Simulation summary

[CHGNet 0.3.0 (machine-learned potential)] Ni₃Si (Pm3̄m): shear modulus (Hill average) = 45.66 GPa, Young's modulus (Hill average) = 128.0 GPa, elastic constant C11 = 257.8 GPa, elastic constant C12 = 196.4 GPa, elastic constant C44 = 59.57 GPa, Poisson's ratio (Hill average) = 0.402 [measured: Young's modulus = 139.3 GPa]
[WC] InNaO (P4/mmm): volume = 16.8 Å³ per atom
[PET-OMAD-S (machine-learned potential)] YGaAl2N4 (C2/m): shear modulus (Hill average) = 122.0 GPa, Young's modulus (Hill average) = 303.6 GPa, Poisson's ratio (Hill average) = 0.243, longitudinal speed of sound in a polycrystal = 8.082 km/s, transverse speed of sound in a polycrystal = 4.706 km/s, elastic Debye temperature = 718.6 K
[MACE-MPA-0 (machine-learned potential)] PtPd2Ni3Si3 (Pm): shear modulus (Hill average) = 45.93 GPa, Young's modulus (Hill average) = 126.2 GPa
[DFT (PBE)] Cd2MgSeTe2 (P3m1), +2% biaxial strain in the (0001) plane: strain normal to the (0001) plane = -1.541 %
[DFT (PBE)] Ta3CrVC5 (R3m) (remark: doubtful): net magnetic moment = 0.18 μB per atom
[DFT (PBE)] Na₆ZnSn₂ (C2/m): density of states within about 0.2 eV of the Fermi level = 0.115 states/eV per atom
[DFT (r2SCAN)] WC-type MoN (P6̄m2), uniaxial [11̄00] strain of +1% (remark: without LO-TO splitting): highest zone-center phonon frequency = 493 cm⁻¹